| compound | space group | case | theory | remark | result |
|---|---|---|---|---|---|
| clean TiN(100) | - | C atom (bonded to 2 F, and to N and Ti of the surface) of intact adsorbed CF2, coverage 0.86 per nm² | r2SCAN on r2SCAN+rVV10 geometries | - | ground-state partial charge on C from Bader analysis 1.08 e; QTAIM charge of C in the presence of the core hole, including the hole's charge 0.26 e; number of electrons gained by the adsorbate on core-hole formation from Bader analysis, which overestimates the charge transfer 1.30 |
| rhombohedral LaAlO3 | - | Mn-for-Al substitution (MnAl), net spin 4 μB at charge 0 and 5 μB at charge -1 | r2SCAN meta-GGA | such values missed their lab check | luminescence band width at 0 K for capture of a hole by the defect with charge -1 0.52 eV |
| freestanding (111)-oriented HfO2 thin film 6 cation layers thick, cut from the ferroelectric orthorhombic Pca2_1 phase | - | polar axis c, 1×2 cell, with 2 × (OH⁻ added on the positive face and H⁺ added on the negative face), doped with 1 Si for Hf per 90 Å² cell, dopants in the outermost cation layer at the polarization's positive face | r2SCAN+rVV10 | not checked against measurements | dissolution energy of SiO2 (α-cristobalite) with formation of monoclinic HfO2 0.502 eV per Si |
| the reaction CH2CO* → CH2* + CO* on Si-terminated MnP-type RhSi(011) (axes b < a < c) precovered with 15.2 Si per nm² | - | 1.58 nm² cell | harmonic transition-state theory on optB88-vdW//rev-vdW-DF2 | the same calculation in rev-vdW-DF2 missed its lab check on clean surfaces' barriers | lg(k_fwd/s⁻¹) at 200 °C -5.9; lg(k_fwd/s⁻¹) at 300 °C -2.5; lg(k_fwd/s⁻¹) at 400 °C -0.1; common logarithm of the reaction probability per molecule striking the surface from the gas at 300 °C -3.6 |
| elementary step CCCHCHCO* + * → CCHCHCC* + O* on Ir(100) | - | - | harmonic transition-state theory on RPBE//rev-vdW-DF2 | - | lg(k_fwd/s⁻¹) at 200 °C 1.4; lg(k_fwd/s⁻¹) at 300 °C 3.3; lg(k_fwd/s⁻¹) at 400 °C 4.6; base-10 logarithm of the per-site reverse rate constant in s⁻¹ at 300 °C and unit coverages 7.5 |
| Ru2Al3 | I4/mmm, tetragonal | freestanding 0.63-nm-diameter nanowire oriented along the [110] direction, 10 atoms per repeat, as Al6Ru4 | PBEsol on rescaled r2SCAN geometries | - | Fermi-level DOS per atom 1.03 states/(eV atom) |
| pristine palladium (111) substrate | - | C atom (bonded to 3 H and N; one of 4 alike) of intact adsorbed SiMe2(NMe2)2, coverage 0.95 per nm² | r2SCAN+rVV10 | - | C-H bond length (min) 1.09 Å; maximum C–H bond length 1.10 Å; d(C–N) 1.48 Å; perpendicular height above the outermost heavy atom of the adsorbate-free substrate 2.8 Å |
| Si3H8* scission to SiH3SiHSiH3* + H* on Si-terminated IrSi (011) (axis convention b < a < c) precovered by 5.1 F nm⁻² | - | 1.57 nm² cell | harmonic transition-state theory on rev-vdW-DF2 | this method missed its lab check on clean surfaces' barriers; an adsorbed state may be short-lived; it may split as it lands; the saddle is mainly another motion than the bond's breaking | lg(k_fwd/s⁻¹) at 200 °C 11.9; lg(k_fwd/s⁻¹) at 300 °C 12.0; lg(k_fwd/s⁻¹) at 400 °C 12.1 |
| shorted MIM capacitor with a wurtzite Al0.67Sc0.33N(0001) dielectric and W(110) electrodes | - | 8 cation planes thick, ordered alloy with zigzag chains of the rarer cation, bcc W strained to fit the film, abrupt single-domain model, with 1/3 N added for each outermost cation at its top interface, polarized away from the top interface | PBEsol on r2SCAN+rVV10 geometries | the same calculation in HSE06 missed its lab check | electron Schottky barrier height with polarization pointing away from the interface 0.97 eV; n-type SBH (polarization into the interface) 1.21 eV; hole Schottky barrier height with polarization pointing away from the interface 1.86 eV; hole Schottky barrier height with polarization pointing toward the interface 1.62 eV |
| Ni2Si | Pnma, orthorhombic | solute Na atoms, rich limits set by the pure elements or spontaneous vacancies, ignoring other compounds | RPBE on r2SCAN geometries | the same calculation in r2SCAN missed its lab check | activation energy for Ni-vacancy-mediated diffusion at equilibrium under Ni-rich conditions, referenced to the most stable site 3.40 eV; equilibrium activation energy for diffusion by the Ni vacancy mechanism, relative to its most stable site (Si-rich limit) 1.41 eV |
| additional Sc atom in carbon-doped oxide (SiCOH) with one methyl per Si atom | - | charge +1, mean over cells | r2SCAN meta-GGA | not checked against measurements; the glass is a bond-switching model; a lower path may be missing; a saddle is unconfirmed; charge or spin leaves the guest in some cells | energy barrier to migrate 10 Å from the most stable site 4.35 eV |
| HCOOH* → COOH* + H* on Ru(0001) precovered with 9.8 O/nm² | - | 1.02 nm² cell | rev-vdW-DF2 | not checked against measurements | energy of reaction with all species adsorbed separately 0.17 eV |
| all-amorphous Al2O3-on-InGaZnO4 stack | - | O atom (bonded to 1 S at 1.54 Å, 1 Al at 1.87 Å and 1 In at 2.43 Å; bonded to the added S; at the interface) at an O vacancy with added S (charge +6; 0.9 Å into the amorphous InGaZnO4 from the interface) in a stack | HSE06 ΔSCF | atoms' shifts narrowly missed their lab check; one small model of the interface; includes a wider rearrangement of the stack; an unsure alignment; atoms move off their sites | change in the same atom's O 1s binding energy on introducing the defect 4.24 eV |
| TaAs | I41md, tetragonal | suspended (001)-oriented film, 1.17 nm in thickness,, 8 atomic layers, unlike faces with the top one Ta-terminated, with 8.4 N atoms/nm² adsorbed in an ordered layer on the top face, 300 K, current along the less conductive in-plane <100> axis | RPBE on rescaled r2SCAN geometries | not checked against measurements | ballistic conductance normalised to width 4.94 G₀/nm; area-specific ballistic conductance G_bal/A 0.323 ×10¹⁵ S/m²; ballistic G/A as a fraction of the bulk value 7.98; electrical conductivity normalized to the bulk value for the same constant relaxation time 5.43 |
| AlN | - | Si-for-Al substitution neighboring an Y-for-Al substitution (SiAl–YAl), in its lowest form at each charge | DD-r2SCAN | not checked against measurements | minimum eigenvalue of the elastic dipole tensor P(q = +1), electron chemical potential at the VBM (positive for a defect that expands the host) 9.4 eV; middle eigenvalue of the elastic dipole tensor, charge state +1, EF at the valence band maximum (positive for lattice expansion) 13.1 eV; highest elastic dipole principal value for the defect with charge +1, Fermi level at the top of the valence band (expansion positive) 14.4 eV |
| bixbyite In2O3 | - | Mo-for-In substitution neighboring the O self-interstitial (Mo_In–O_i), charge +1, C1 symmetry, local vibrational mode: the 6th highest of 6, mostly of atoms other than the defect's O, in a phonon gap | r2SCAN meta-GGA | its lab check passed, but had no case like this | harmonic frequency ω 278 cm^-1; ¹⁸O-labelled mode wavenumber in the harmonic approximation (label replacing the ¹⁶O of the defect) 276 cm^-1 |
| amorphous In-Zn mixed oxide with a molar In-to-Zn ratio of 1:1 | - | In atom (bonded to 6 O; 3.47 Å from the defect) at interstitial H (charge -1; as a hydroxyl; nearest metals In at 2.6 Å, In at 2.7 Å, In at 3.2 Å, In at 3.2 Å and In at 3.4 Å) | LAK on r2SCAN geometries | such values missed their lab check, which had only other elements; a learned potential made the glass; it may ionize in a larger cell; metals trap two of the electrons, and in HSE06 such forms are almost never as stable as charge +1 | C_Q(¹¹⁵In) -172 MHz |
| ScAl | Pm-3m, cubic | suspended (111)-oriented film, 1.07 nm in thickness,, 11 atomic layers, both faces Al-terminated, 300 K, current along [10-1], by projection on atomic spheres | r2SCAN meta-GGA | - | layer-resolved ballistic conductance fraction (layer 1 from the top, Al plane) 4.0 %; layer-resolved ballistic conductance fraction (layer 2 from the top, Sc plane) 19.1 %; layer-resolved ballistic conductance fraction (layer 3 from the top, Al plane) 1.5 %; layer-resolved ballistic conductance fraction (layer 4 from the top, Sc plane) 15.4 %; layer-resolved ballistic conductance fraction (layer 5 from the top, Al plane) 2.0 %; layer-resolved ballistic conductance fraction (layer 6 from the top, Sc plane) 16.3 % |
| cubic Y2O3 | Ia-3 | Al on Y's site next to interstitial O, charge +2, on the Y site with 6 O at 2.25 to 2.33 Å, atom: Al with 5 O at 1.83 to 1.95 Å, part of the defect | r2SCAN ΔSCF | such values missed their lab check, which had only other elements | Al 2p BE shift referenced to the aluminum-on-yttrium defect with charge 0 0.87 eV; Al 2p initial-state CLS vs. Al_Y (q = 0) 0.91 eV; Al 2p XPS shift due to final-state effects (referenced to aluminum substituting for yttrium in the 0 charge state) -0.04 eV |
| isolated Co adatom on Ta(110) with 25% Pd in the top layer | - | - | transition-state theory on r2SCAN+rVV10 | not checked against measurements; functionals disagree on its spin; the added element's arrangement is assumed | surface-diffusion hop rate per path, lowest-barrier direction, 25 °C 5.4 s⁻¹; surface-diffusion hop rate per path, lowest-barrier direction, 100 °C 1300 s⁻¹; surface-diffusion hop rate per path, lowest-barrier direction, 250 °C 660000 s⁻¹; surface-diffusion hop rate per path, lowest-barrier direction, 400 °C 2.1e+07 s⁻¹ |
| Mo5Si3 | I4/mcm, tetragonal | W5Si3-type structure, in shear on (110) along [001], other stresses relaxed | r2SCAN meta-GGA | - | lowest Christoffel eigenvalue ρv² over all propagation directions at 21% shear strain 15.6 GPa |
| bare MgO(100) | - | band of the C-H stretch of CH3 bonded to N (the highest in wavenumber of 3 such; 2 modes per cell) at the reacting site after the step SiMe3(NMe2) → SiMe3* + NMe2*, 1.4 nm² cell | HSE06-D3(BJ) | the product may have lower forms | mean bond length ⟨r⟩ of the stretching bonds 1.095 Å |
| F-passivated 2×1 Si(100) surface with each dimer atom capped by a single F | - | one impact of a neutral 5 eV H atom, incident along the normal, aimed at a point 0.1 Å from the highest Si atom, on a line that passes 0.59 Å from F 1.5 Å above the top and 0.10 Å from Si at the top, slab at 0 K | r2SCAN molecular dynamics | not checked against measurements; one trajectory, not a mean | polar emission angle of reflected hydrogen, measured from the target normal 55 °; change in flight direction of the H projectile on reflection 125 ° |
| α-cristobalite SiO2(101) with a single-silanol density of 4.9 nm⁻² | - | band of the Si-O stretch of OH bonded to Si (mixed with the bend of OH bonded to Si; motion of the slab's own bonds; the higher in wavenumber of 2 such; 4 modes per cell), 1.6 nm² cell | HSE06-D3(BJ) | - | mean bond length ⟨r⟩ of the stretching bonds 1.626 Å |
| wurtzite ZnO with Si on 2.08% of the cation sites and compensating vacancies on 2.08% of the cation sites | - | stress-free, one quasi-random Zn46SiO48 cell, uniform polarization reversal through the layered hexagonal structure | DFT-LDA | the same calculation in r2SCAN+rVV10 missed its lab check; real films switch at far lower fields | ideal coercive field from the steepest point of the switching energy profile, forward 19.3 MV/cm; intrinsic coercive field from the maximum slope of the switching path, backward 19.3 MV/cm |
| CH3OH on Hf/N-terminated HfN(100) | - | - | r2SCAN+rVV10//rev-vdW-DF2 | the same calculation in rev-vdW-DF2 missed its lab check | chemisorption or physisorption energy (negative if bound) -1.04 eV; formation energy relative to CH4(g), H2O(g) and H2(g) 0.24 eV |
| V_O near the interface of amorphous SiO2 deposited on monolayer MoS2 | - | 6.1 Å into the amorphous SiO2 from interface 1, at a site bonded to 2 Si | TASK | one site in one model; a metastable level in HSE06; the same calculation in HSE06 missed its lab check | +2/+1 transition energy above the valence-band top of single-layer MoS2 0.50 eV |
| gaseous Bi(OtBu)3 | - | name: tris(tert-butoxo)bismuth | binary-encounter-Bethe (BEB) theory on G0W0 levels//ωB97X-D3(BJ) | this method missed its lab check | maximum total electron ionization cross section σ_max 45.8 Å² |
| amorphous In-Zn oxide (In:Zn = 5:1) | - | O atom (bonded to 3 In and 1 Zn; 3.93 Å from the defect) at interstitial H (charge -1; as a hydroxyl; nearest metals Zn at 2.4 Å, In at 2.6 Å, In at 2.6 Å, In at 2.7 Å and In at 2.9 Å) | r2SCAN meta-GGA | such values missed their lab check; a learned potential made the glass; metals trap two of the electrons, and in HSE06 such forms are almost never as stable as charge +1; includes a lasting rearrangement of the glass | electric quadrupole coupling constant C_Q of the O-17 nucleus -2.20 MHz; ηQ 0.73 |
| beta-Ga2O3 | - | Ca-for-Ga substitution neighboring a vacancy on the O sublattice (CaGa–VO), on the O site with 3 Ga neighbours at a mean 1.91 Å and the Ga site with 6 O neighbours at a mean 2.00 Å, net spin 1 μB at charge 0 and 0 μB at charge -1, in a metastable form at charge -1 | DD-r2SCAN | one charge is never the lowest (negative U); such values missed their lab check | lattice relaxation energy in charge state 0, starting from the relaxed structure of charge state -1 1.48 eV; Huang–Rhys S of the final charge state 0 after a vertical transition at the geometry of charge state -1 54; ħΩ (charge 0, 0/-1 configuration coordinate) 24 meV; lattice relaxation energy in charge state -1, starting from the relaxed structure of charge state 0 1.25 eV; Huang–Rhys S of the final charge state -1 after a vertical transition at the geometry of charge state 0 45; ħΩ (charge -1, 0/-1 configuration coordinate) 23 meV |
| cobalt substituted for titanium at the coherent interface between C54-phase TiSi2(001) and oxygen-terminated alpha-quartz SiO2(0001) | - | substituting for Ti 1.3 Å from the interface plane, one solute atom per 0.59 nm², matched at 1:1 surface cells, rotated by 0.1°, SiO2 strained by -2.9% and -3.4%, with a the shortest axis and c the longest | r2SCAN meta-GGA | not checked against measurements; an idealized interface, with no sites tried inside the SiO2 | segregation energy from substitutional solution in the TiSi2 bulk (negative when the solute is bound) -1.07 eV |
| orthorhombic Hf0.5Zr0.5O2(100)/amorphous Al2O3 stack | - | Hf atom (bonded to 6 O at 2.08 to 2.34 Å; 2.1 Å from the defect's centre; 1.1 Å into the orthorhombic Hf0.5Zr0.5O2 from the interface) at an O vacancy (charge -1; spin moment 1 μB; at the interface) in a stack | PBEsol ΔSCF on HSE06 geometries | atoms' shifts narrowly missed their lab check; one small model of the interface; the alloy is an ordered stand-in; the frozen core made Hf's shifts 21% too large in test molecules | initial-state term of ΔEB(Hf 4f) relative to the same atom in the defect-free model -0.47 eV |